Computed values

Task: estimate the HSEsol result for the (100) surface of Hf2ZrNbN4 (I-4m2) (9.0 Å film).
Answer: calculated energy gap 0.00 eV